{"formula": "MgSi5", "sg": "P-3m1", "xc": "DFT-r2SCAN", "atomic volume [Å^3/atom]": 19.7}
{"formula": "Ca2NiCoN2", "sg": "Pmmm", "xc": "DFT-PBEsol", "formation energy from the elements [eV/atom]": -0.71}